Ti2CoMg [F-43m]
functional: BEEF-vdW
remark: doubtful
near-Fermi-level density of states (DOS, window half-width ≈ 0.2 eV): 1.354 states/eV per atom
average Fermi velocity: 1.887 10⁵ m/s
DOS spin polarization near EF: 63.65 %
Hill-averaged shear modulus GH: 19.04 GPa
E_Hill: 53.42 GPa
single-crystal elastic constant C11: 105.9 GPa

tetragonal CoRh₆Ni [I4/mmm], lattice fixed to that of CoRh₆Pt
functional: HISS
near-Fermi-level density of states (DOS, window half-width ≈ 0.4 eV): 0.629 states/eV per atom
DOS spin polarization near EF: -6.06 %
largest atomic spin magnetic moment: 2.608 μ_B